Computed values

formula, method, smallest bond length between C of the adsorbate and Rh of the surface [angstrom], smallest bond length between H of the adsorbate and Rh of the surface [angstrom], d_max(C-C) within the adsorbate [angstrom], r(C–H) within the adsorbate [angstrom]
adsorbed cyclo-C(CH2CH3)CH2CH2CH2CH on the (211) surface of rhodium, rev-vdW-DF2, 2.14, 1.98, 1.54, 1.14